Calculations on the band of the Si-O stretch of OH bonded to Si and Sn (one mode per cell) at the reacting site after the step Sn-O-H* + HfCl4 → Sn-O-HfCl3* + HCl (earlier: SnCl4 binds at O-H and loses Cl as HCl, then H2O replaces the grafted group's Cl with OH, releasing HCl (three times)) on SiO₂(101) (α-cristobalite, 4.9 single silanols/nm²) (1.6 nm² per periodic cell) with GGA-PBEsol (remark: the product may have lower forms) yield a mean length of the stretching bonds of 1.696 Å.